Formula  Symmetry  System  Method  Remark  Result
trigonal MgTe3Zn2  P3m1  -  PBEsol+D3  doubtful: it includes the strain energy of another functional's geometry  ΔHf -0.48 eV atom⁻¹
monoclinic MgO4SnZn2  C2/m  at p = 8 GPa  HSE06@PBE  -  theoretical minimum direct energy gap 1.681 eV